DFT results

Within anisotropic Eliashberg theory in PBEsol, Ac1 Ge2 Tc4 (space group Cmmm, no. 65) is found to have a superconducting temperature by anisotropic Eliashberg theory of 1.1 K.
LaPtIn (space group P-62m) was studied in anisotropic Eliashberg theory in PBEsol, where its superconducting temperature by anisotropic Eliashberg theory equals 0.5 K.